DFT results

1. amorphous In-Ga-Zn oxide (In:Ga:Zn = 2:1:2), O atom (neighbours Zn at 2.03 Å (which has 4 O), In at 2.18 Å (5 O), In at 2.19 Å (5 O), In at 2.21 Å (5 O); 2.37 Å from the defect) at an O vacancy holding two H (charge +1; as two H on metals; the missing O was bonded to 3 In and 1 Zn; nearest metals In at 2.0 Å, Zn at 2.1 Å, In at 2.3 Å, In at 2.5 Å and Zn at 3.6 Å): LAK on r²SCAN geometries (remark: a learned potential made the glass; the structure isn't a minimum in HSE06; this form is never the stable one in HSE06) N$_s$↑ − N$_s$↓ in the atom's PAW sphere 0.003 electrons, p-projected spin density integrated over the atomic PAW sphere 0.078 electrons
2. diamond cubic Si in Fd-3m, Ga on Si's site next to Se on Si's site, charge +1, atom: Se with 3 Si at 2.46 to 2.47 Å and 1 Ga at 2.65 Å, part of the defect: HSE06 ΔSCF on r²SCAN geometries (remark: such values missed their lab check, which had only other elements; one k-point can split like atoms by about 0.3 eV; less sure, as charge may have moved towards the hole) Se 3d XPS chemical shift vs. Se on the Si site (q = 0) 0.85 eV
3. InGaZnO$_4$ quenched into the amorphous state at 3 K ps⁻¹, In atom (bonded to 6 O at 2.10 to 2.37 Å), pristine structure from quench run 3: LAK on r²SCAN geometries (remark: such values missed their lab check, which had only other elements; a learned potential made the glass) C_Q (e²qQ/h) of ¹¹⁵In 174 MHz
4. titanium monosilicide in Pnma, orthorhombic, V$_\text{Ti}$: PBEsol + dilute-defect thermodynamics (remark: not checked against measurements) low-temperature effective formation energy at exact stoichiometry 2.35 eV
5. HfSiO4 in I41/amd, Al on Si's site, net spin 1 μB at charge 0 and 0 μB at charge -1: HISS (remark: the same atoms are lower as another defect; such values missed their lab check) relaxation energy in charge state 0, from the equilibrium geometry of charge state -1 1.32 eV, Huang-Rhys parameter for charge state 0, from the relaxed geometry of charge state -1 37, effective phonon energy ħΩ in charge state 0, along the 0/-1 configuration coordinate 30 meV, relaxation energy in charge state -1, from the equilibrium geometry of charge state 0 1.57 eV, Huang-Rhys parameter for charge state -1, from the relaxed geometry of charge state 0 40, effective phonon energy ħΩ in charge state -1, along the 0/-1 configuration coordinate 34 meV
6. amorphous In-Ga-Zn oxide (In:Ga:Zn = 2:1:3), O atom (bonded to 2 In and 2 Zn; to 1 In and 3 Zn without the defect; 2.83 Å from the defect) at interstitial H (charge -1; as a hydroxyl; nearest metals Zn at 2.3 Å, Zn at 2.4 Å, Zn at 2.5 Å, In at 2.5 Å and Zn at 2.7 Å): DFT (r2SCAN) (remark: not checked against measurements; a learned potential made the glass; it may ionize in a larger cell; metals trap two of the electrons, and in HSE06 such forms are almost never as stable as charge +1; includes a lasting rearrangement of the glass; without the cell's charged background, about 0.2 eV higher per unit of positive charge; with the core hole its sign may differ) initial-state chemical shift of the O 1s binding energy from its mean in the defect-free film -0.51 eV, initial-state ΔBE(O 1s) vs. the same atom without the defect 0.50 eV
7. I2 stacking fault on (0001) in a random wurtzite Al0.833Sc0.167N alloy, no segregation: DFT (r2SCAN) (remark: this method missed its lab check) SFE 333 mJ/m²
8. Hf(C$_5$H$_5$)$_2$Cl$_2$(s), molecular solid, space group: P$\bar{1}$, formula units per primitive cell: 4, packing: hypothetical, from the Zr analog: PBE0-D4//rev-vdW-DF2 (remark: the same calculation in rev-vdW-DF2 missed its lab check on differences between like compounds; melting and decomposition are ignored; this method overstates metal-organics' vapor pressures, on average over tenfold) common logarithm of the equilibrium vapor pressure in Pa at 25 °C -1.0, common logarithm of the equilibrium vapor pressure in Pa at 100 °C 2.3, common logarithm of the equilibrium vapor pressure in Pa at 150 °C 3.9, common logarithm of the equilibrium vapor pressure in Pa at 200 °C 5.1, T$_{subl}$ at p$_{sat}$ = 1 Torr 367 K
9. ScF$_3$(100) at its fivefold site, reaction Sc* + 3 F* + NH3(g) → Sc vacancy + ScF3(NH3)(g) at a top Sc atom (originally bonded to 5 F), lateral cell area of 1.62 nm²: rev-vdW-DF2//r²SCAN+rVV10 (remark: not checked against measurements; the vacancy's form may be peculiar to r2SCAN+rVV10) overall reaction energy, normalized per atom removed 3.62 eV
10. C14 Laves phase CsNa$_2$ in P6$_3$/mmc, hexagonal, r2SCAN-relaxed structure: r²SCAN + Boltzmann transport with a constant mean free path (remark: this method missed its lab check) Hall carrier density at 295 K from the absolute value of the average Hall coefficient 0.976 ×10²² cm⁻³, Hall mobility at 295 K divided by the mean free path in nm 1.77 cm² V⁻¹ s⁻¹
11. bulk TiO2 in I41/amd, etch reaction TiO2(s) + 4 Hacac(g) → Ti(acac)4(g) + 2 H2O(g): HSE06-D3(BJ)//r²SCAN+rVV10 (remark: only r2SCAN+rVV10 has a lab check's verdict) overall reaction energy, normalized per atom removed 1.28 eV
12. alpha-arsenic telluride, Zr$_\text{As}$, 4i site, CN = 6 (Te), mean d = 2.87 Å: r²SCAN+rVV10 with HSE06 band edges (remark: a charge may not be stable; a further charge may be stable; this method missed its lab check) highest stable charge state 1 e, q$_{min}$ (lowest stable charge state) -1 e